Computed values

compound & space group & method & remark & formation energy [eV atom⁻¹] \\
\hline
monoclinic Ba$_2$Bi$_2$O$_5$ & No. 14 & LAK & doubtful: it includes the strain energy of another functional's geometry & -2.14 \\
AuAg2In & I4/mmm & AM05 & - & -0.12 \\
monoclinic Ag$_2$AcScSe$_4$ & No. 10 & HSE06 & - & -1.30 \\
hexagonal SrPtZn & No. 187 & mBEEF & - & -0.74 \\